According to LDA, Si7C (P-43m, no. 215) (-1.5% (001) biaxial strain) has a V/N of 17 Å^3/atom.
At the PET-MAD-S 1.6 (machine-learned potential) level, In4S3Se3 (R32, no. 155) ((10-10)-plane biaxial strain: -3.6%, cell clamped out of plane) shows a lowest zone-center optical phonon frequency (negative if imaginary) of 52.42 1/cm.